Calculated properties

Calculations on the (001) facet of orthorhombic BaAg2GeS4 (I222) (15.9 Å slab) with HLE17 yield a CBM depth below vacuum of 4.47 eV. Calculations on the (010) facet of monoclinic scandium indium zinc selenide ScInZnSe3 (P2_1/m) (3.9 Å slab) with r2SCAN yield a CBM depth below vacuum of 3.56 eV. With r2SCAN, we obtain for the (101) facet of tetragonal silver aluminum selenide AgAlSe2 (P4_2/m) (8.6 Å slab) a CBM depth below vacuum of 3.32 eV. Calculations on the (001) facet of orthorhombic CaTiO3 (10.7 Å slab) with r2SCAN yield a CBM depth below vacuum of 3.29 eV.